optB88-vdW//rev-vdW-DF2 run on Al(CH3CH(CH2)CH3)* → Al* + CH3CH(CH2)CH3* on Al/Sc-terminated Al3Sc(111) (remark: the same calculation in rev-vdW-DF2 missed its lab check) finished: activation energy from the adsorbed reactant = 1.19 eV